DFT results

compound; case; theory; remark; Be dopant segregation energy referenced to the mid-film position, negative for favorable segregation [eV per Be]
a free-standing (001) film of 6 cation layers cut from monoclinic (P21/c) ZrO2; 2×1 cell, bare, doped with 1 Be for Zr and 1 O vacancy per 54 Å² cell, dopants in the outermost cation layer; r2SCAN+rVV10; "this method missed its lab check; the doped film is only metastable with the dopants in the middle"; -1.868